Simulation summary

Crystal, Space group, Theory, Calculated Eg (HISS) [eV], Calculated HISS minimum direct gap minus fundamental gap [eV]
tetragonal Ga2Ba3O6, I4/mmm, HISS, 3.20, 0.49